methylated amorphous SiO2 with 2.8 Si-CH3/nm² and 1.4 OH/nm² (model of SiOCH), reaction O-H* + WF6 → O-WF5* + HF, 1.45 nm² supercell by ωB97M-V//r2SCAN+rVV10 (remark: not checked against measurements; one patch of a glass that a learned potential made; the slab may have a lower form) → ΔE, separated reactants → adsorbed products -0.34 eV, ΔE_rxn (separated reactants → separated products) -0.22 eV, gaseous product desorption energy 0.12 eV